Calculated properties

an interstitial O2 molecule in amorphous In-Zn oxide (In:Zn = 1:3), at a site beside a void where it rests at charge 0 as a triplet O2 molecule, with O bonded to Zn at 2.36 Å, and O bonded to Zn at 2.31 Å, Fermi level at the conduction band minimum, against O2 gas by HISS (remark: a learned potential made the glass; not checked against measurements, and a related check on crystals missed; without dispersion; one site in one model; includes a lasting rearrangement of the glass) -> formation energy (charge 0) 2.28 eV
a free-standing (0001) film of 5 cation layers cut from α (corundum, R-3c) Ga2O3, indexed on a 5.0 × 5.0 × 13.4 Å cell, bare by r2SCAN+rVV10 (remark: not checked against measurements; the k-mesh can miss a band edge) -> ionisation energy (mean of both faces) 7.09 eV, electron affinity (mean of both faces) 3.58 eV, theoretical band gap (counting any surface states) 3.51 eV
pristine Mo(110), reaction SiH2(NEt2)2 → SiH(NEt2)2* + H* (SiH2(NEt2)2 = bis(diethylamino)silane) at a full inhibitor layer of aniline (bound by aniline → C6H6N* + ½ H2; 2.6 per nm²), at a gas pressure of 10 Pa, in a 1.54 nm² simulation cell by transition-state theory on rev-vdW-DF2//r2SCAN+rVV10 (remark: not checked against measurements; a product has no bond to the surface, and might desorb; assumes that the H is carried off; with estimated vibrations) -> log10 of the net rate per site in s⁻¹, ignoring competing reactions (150 °C) -15.5, log10 of the net rate per site in s⁻¹, ignoring competing reactions (250 °C) -13.2, log10 of the net rate per site in s⁻¹, ignoring competing reactions (350 °C) -11.6
amorphous Al2O3 with 7.2 OH per nm², Cl atom (bonded to Ta; accepting an H bond from O; one of 4 alike) of intact adsorbed TaCl5, coverage 0.90 per nm² by r2SCAN on r2SCAN+rVV10 geometries (remark: one small patch, and a learned potential made the glass; the surface is metastable, as it has a lower form; a bond of the surface opens) -> Bader charge of Cl (ground state) -0.65 e, Bader charge of Cl (with the core hole, counting its charge) 0.04 e, adsorbate's gain of Bader electrons with the core hole (which overstates the charge transfer) 0.13, range of the initial-state Cl 2p3/2 shifts over the like atoms (highest less lowest) 0.33 eV
H-terminated Si(111) (one H per surface Si atom), etch step (*Si)GeHF2 + HF(g) → *SiH + GeHF3(g) (HF breaking the last Ge-Si back bond), in-plane cell area of 1.15 nm² by r2SCAN+rVV10 (remark: this method missed its lab check on barriers) -> activation barrier (from the adsorbed state) 1.81 eV, transition-state energy (relative to the separated reactants) 1.43 eV, reverse barrier (from the adsorbed products) 1.69 eV
Si–Cl bond cleavage in SiCl$_{2}$(OH)-Cl by F⁻ in aqueous solution, associative pathway, 3 additional explicit waters, etchant concentration 1 mol/L by LC-ωPBE-D3(BJ)/SMD//B3LYP-D4 (remark: this method missed its lab check) -> Gibbs energy barrier at 25 °C (largest rise from the reactants or any minimum reached first) 42.5 kJ/mol, log10 of the Eyring rate per bond in s⁻¹ (25 °C, 1 mol/L of etchant) 5.4
gas-phase dissociative ionization e⁻ + AlCpH → AlH⁺ + Cp + 2 e⁻ by ωB97M-V//ωB97X-D3(BJ) (remark: not checked against measurements) -> thermochemical threshold energy at 0 K 10.22 eV
SiHCl$_{3}$* → SiCl$_{3}$* + H* on Si-terminated C54-TiSi$_{2}$(111) (8.8 preadsorbed Si/nm²), A = 1.36 nm² by harmonic transition-state theory on r2SCAN+rVV10//rev-vdW-DF2 (remark: the same calculation in rev-vdW-DF2 missed its lab check on clean surfaces' barriers) -> log10 of the forward rate constant in s⁻¹ (200 °C) 3.0, log10 of the forward rate constant in s⁻¹ (300 °C) 4.6, log10 of the forward rate constant in s⁻¹ (400 °C) 5.7, log10 of the backward rate constant in s⁻¹ (300 °C, per site at unit coverages) -1.5, log10 of the reaction probability per collision from the gas (300 °C) -8.5
P2O5-SiO2 glass with an atomic ratio Si:P of 8:1 (model composition Si$_{32}$P$_{4}$O$_{74}$), reaction Si-O + HBr → Si-Br + H-O of one molecule with one Si-O bond, one scissile bond of 1.63 Å selected for a low-lying transition state, with 4 O around the target Si and 2 Si around the leaving O, whose other bond is at 127° to it by PBE0-D3(BJ) on r2SCAN+rVV10 geometries (remark: barely checked against measurements; the glass is a bond-switching model; probably about 0.2 eV too low, to judge by coupled cluster on molecules) -> transition-state energy (relative to the free gas and the empty glass) 0.55 eV, activation barrier (from the molecule's lowest state beside the bond) 0.90 eV
Si vacancy with added 3 H near the interface of SiO2 on Si(001) (model 3), 3.4 angstroms inside the silicon from interface 1 by HSE06 (remark: one site in one model) -> net spin moment (charge state 0) 1 μB, largest Hirshfeld spin of one atom, on Si (charge state 0) 0.50 μB
α-quartz SiO2 [P3221], interstitial Si, net spin 1 μB at charge +3 and 0 μB at charge +2 by DD-r2SCAN (remark: one charge is never the lowest (negative U); an unsure charge correction; such barriers missed their lab check, and real ones can be far lower) -> classical capture barrier from the configuration-coordinate curves (hole capture at charge +2) 0.17 eV, Marcus capture barrier (hole capture at charge +2) 0.18 eV
monoclinic ordered Hf$_{0.5}$Zr$_{0.5}$O$_{2}$ [Pc], La atom occupying a Hf lattice site, polar orthorhombic phase, Hf and Zr in alternate (001) planes, charge 0, spin 1/2, about C1 symmetry, nucleus: Zr with 7 O at 2.05 to 2.23 Å, 3.18 Å from the atom with the most spin by r2SCAN on HSE06 geometries (remark: a lower, rearranged state exists; the defect's images may have set the spin's place; the isotropic part lacks core polarization; in a test radical the isotropic part was over 25% off the all-electron value) -> axial ⁹¹Zr hyperfine coupling b (A∥ = a + 2b) -0.36 MHz
unpassivated germanium (100) in the p(2×2) tilted-dimer structure, surface Ge atom (bonded to 3 Ge, and to B of the adsorbate; 0.4 Å below the adsorbate-free surface's top heavy atom) beside reacted BCl3 (split into BCl2 (on Ge) and Cl (on Ge)), 0.78 nm⁻² coverage by r2SCAN ΔSCF on r2SCAN+rVV10 geometries (remark: its lab check passed, but had no case like this; a 3p hole stands in for the 3d one; other products may be lower) -> core-level Ge 3d5/2 binding energy (from the vacuum level of the adsorbate-free surface, calibrated to one measured line) 33.82 eV, core-level Ge 3d5/2 binding-energy shift (relative to the substrate's own line) 0.02 eV, initial-state part of the Ge 3d5/2 shift (relative to the substrate's own line) -0.11 eV, final-state (screening) part of the Ge 3d5/2 shift (relative to the substrate's own line) 0.13 eV
amorphous Si$_{3}$N$_{4}$, surface groups: 4.3 NH$_{2}$/nm² + 4.3 NH/nm², HfCl4 adsorbed on a full inhibitor layer of 1,2,4-triazole (bound by triazole + NH2* → C2H2N3* + NH3; 3.4 per nm²), at a gas pressure of 10 Pa, in a 1.16 nm² simulation cell by transition-state theory on rev-vdW-DF2//r2SCAN+rVV10 (remark: not checked against measurements; one patch of a glass that a learned potential made; the slab has a lower form; with estimated vibrations) -> log10 of the equilibrium fractional coverage by the intact molecule, ignoring reactions (250 °C) -1.1
m-ZrO$_{2}$(010) with TiN(001) top and bottom electrodes and 5.5 additional O atoms per nm², O atom (bonded to 1 Ti at 1.85 Å and 2 Zr at 2.11 to 2.29 Å; 1.1 Å from the defect's centre; 2.0 Å into the monoclinic ZrO2(010) from the electrode's outer plane) at an O vacancy (2.0 Å into the monoclinic ZrO2(010) from the electrode's outer plane) in a stack by PBEsol ΔSCF on r2SCAN geometries (remark: atoms' shifts narrowly missed their lab check; one small model of the interface; includes a wider rearrangement of the stack; atoms move off their sites; the defect has rebonded away from its first site; the shift's zero is unsure by a few tenths of an eV) -> core-level O 1s binding-energy shift (relative to the mean line 3 to 5.5 Å from the metal in the monoclinic ZrO2(010) without the defect) -0.42 eV, initial-state part of the O 1s shift (relative to the mean line 3 to 5.5 Å from the metal in the monoclinic ZrO2(010) without the defect) 0.04 eV, final-state (screening) part of the O 1s shift (relative to the mean line 3 to 5.5 Å from the metal in the monoclinic ZrO2(010) without the defect) -0.46 eV
a-In–Ga–Zn–O with cation ratio In:Ga:Zn = 4:1:1, O atom (bonded to 1 In, 1 Ga and 2 Zn; 3.65 Å from the defect) at an O vacancy (charge +2; the missing O was bonded to 3 In and 1 Zn; nearest metals In at 2.3 Å, In at 2.4 Å, In at 2.4 Å, Zn at 2.7 Å and Ga at 3.6 Å) by LAK on r2SCAN geometries (remark: such values missed their lab check; a learned potential made the glass; includes a lasting rearrangement of the glass) -> quadrupole coupling C_Q of ¹⁷O -2.45 MHz
W adatom at the S surface of suspended single-layer Janus 2H-WSSe by rev-vdW-DF2 (remark: the same atoms are lower as another defect; not checked against measurements) -> binding energy of the free neutral atom to the sheet (positive if bound) 2.93 eV
gaseous YCl2(NEtMe), name: dichloro(ethylmethylamido)yttrium by ωB97M-V without VV10//ωB97X-D3(BJ) -> dipole moment 3.47 D
α-SnO, Y atom occupying a Sn lattice site by HSE06 -> distance from the Y atom to its nearest neighbour, O (charge +1) 2.19 Å, displacement of the Y atom from the lattice site (charge +1) 0.06 Å
[As(C$_{4}$H$_{4}$O$_{6}$)(OH)] in water, trigonal pyramidal, singlet, ligand bound by 1 alcohol O and 1 carboxyl O, protonated at alcohol O and carboxyl O; ligand, in any protonation state: L-tartrate by B3LYP-D4/C-PCM with 12 explicit outer waters -> mean bond length from As to the ligand's alcohol O 1.825 Å, mean bond length from As to the ligand's carboxyl O 1.919 Å, mean bond length from As to hydroxide 1.785 Å, number of hydrogen bonds donated to the outer waters 2, number of hydrogen bonds accepted from the outer waters 4
InGaZnO$_{4}$ in the amorphous phase, Ga atom (bonded to 4 O; 3.46 Å from the defect) at an O vacancy (charge 0; the missing O was bonded to 2 In and 1 Zn; nearest metals Zn at 1.7 Å, In at 1.8 Å, In at 2.2 Å, Zn at 2.7 Å and Zn at 3.1 Å) by HSE06 on r2SCAN geometries (remark: such values missed their lab check; a learned potential made the glass) -> quadrupole coupling C_Q of ⁷¹Ga 13.9 MHz
gaseous pyrrolidine by binary-encounter-Bethe (BEB) theory on Hartree-Fock orbitals with an ωB97M-V threshold (remark: not checked against measurements) -> total electron-impact ionization cross section at 10 eV 0.147 Å², total electron-impact ionization cross section at 12 eV 0.430 Å², total electron-impact ionization cross section at 15 eV 1.45 Å², total electron-impact ionization cross section at 20 eV 3.96 Å², total electron-impact ionization cross section at 30 eV 8.00 Å², total electron-impact ionization cross section at 50 eV 11.5 Å²
bare TiN(100) versus amorphous Si3N4 with 4.3 NH2 and 4.3 NH per nm², initial uptake of tricarbonyl(trimethylenemethane)ruthenium after the inhibitor thiophene (100 Pa; a full layer wherever it stays), precursor at 10 Pa by transition-state theory on optB88-vdW//r2SCAN+rVV10 (no better than guessing on published processes) (remark: r2SCAN+rVV10 missed its lab check on sticking probabilities; first steps on ideal surfaces, not a film's selectivity; one patch of a glass that a learned potential made; the limits are for a further step that takes 1 s or no time; the slab has a lower form; this approach missed its lab check on selectivity) -> lower limit of log10 of the uptake rate on TiN(100) over that on Si3N4 (150 °C) 5.0, lower limit of log10 of the uptake rate on TiN(100) over that on Si3N4 (250 °C) 1.6, lower limit of log10 of the uptake rate on TiN(100) over that on Si3N4 (350 °C) -0.8, upper limit of log10 of the uptake rate on TiN(100) over that on Si3N4 (150 °C) 11.7, upper limit of log10 of the uptake rate on TiN(100) over that on Si3N4 (250 °C) 11.2, upper limit of log10 of the uptake rate on TiN(100) over that on Si3N4 (350 °C) 9.0
dimerized (100) surface of Si$_{0.5}$Ge$_{0.5}$ with (2×1) periodicity and one chlorine atom adsorbed on each dimer atom by r2SCAN ΔSCF on r2SCAN+rVV10 geometries (remark: one random arrangement of the alloy) -> core-level Si 2p3/2 binding energy (interior line, about 6 Å deep, from the vacuum level, calibrated to one measured line) 105.31 eV
molybdenum adatom on ruthenium (10-10) by transition-state theory on PBEsol (remark: the same calculation in r2SCAN+rVV10 missed its lab check on barriers; the prefactor is assumed, and may be tenfold off) -> rate per path of exchange with a surface atom (25 °C) 7.1e-18 s⁻¹, rate per path of exchange with a surface atom (100 °C) 6.6e-12 s⁻¹, rate per path of exchange with a surface atom (250 °C) 4.2e-05 s⁻¹, rate per path of exchange with a surface atom (400 °C) 0.25 s⁻¹
gas-phase reaction Cd(NMe2)2 → Cd(NMe2) + NMe2 by PBE0-D3(BJ) (remark: not checked against measurements) -> bond dissociation enthalpy at 298 K 191.8 kJ/mol, reaction entropy at 298 K and 1 bar 192 J/(mol K)
sinoite (Si$_{2}$ON$_{2}$), Se atom occupying an O lattice site by r2SCAN with HSE06 band edges (remark: the host's gap may be too narrow; the carriers probably lie mostly on the host's atoms) -> transition level above valence band (+1/0) 0.82 eV, transition level below conduction band (+1/0) 5.80 eV
rock-salt MgO, pair made of a B atom occupying a Mg lattice site and a B atom occupying a Mg lattice site, charge 0, C2 symmetry, local vibrational mode: the 2nd highest of 6, shared by the defect's B and B by HSE06 at r2SCAN's lattice (remark: its lab check passed, but had no case like this; the structure may be metastable in r2SCAN) -> harmonic wavenumber 910 cm-1
aluminum adatom on platinum (111) by r2SCAN+rVV10 (remark: the program warned about an electronic state) -> distance to the nearest Pt atom (at its lowest site) 2.39 Å, height above the clean surface's outermost atom (at its lowest site) 1.75 Å, Bader charge (at its lowest site) 1.56 e, magnitude of its Hirshfeld spin moment (at its lowest site) 0.00 μB, energy in the hcp hollow less that in the fcc hollow -0.047 eV
gaseous SiHCl, name: chlorosilylene by ωB97M-V//ωB97X-D3(BJ) -> change in the cation's energy on relaxing from the neutral's geometry -0.32 eV, change in the anion's energy on relaxing from the neutral's geometry -0.16 eV
AsO⁺ + Cl + 2e⁻ channel in electron ionization of gaseous AsOCl by B2GP-PLYP-D3(BJ)//ωB97X-D3(BJ) (remark: not checked against measurements) -> thermochemical threshold energy at 0 K 11.63 eV
the gas-phase dissociative ionization e⁻ + GeF4(NH3) → GeF3(NH3)⁺ + F + 2 e⁻ by r2SCAN-D4//ωB97X-D3(BJ) (remark: not checked against measurements) -> thermochemical threshold energy at 0 K 12.33 eV